Simulation summary

PBEsol predicts that Sc10MoN11 (space group C2/m, #12) has a calculated density of 4.85 g/cm3, a decomposition energy ΔE_d (compound minus competing phases) of 0 meV atom⁻¹ and a DOS at E_F of 0.17 per eV per atom.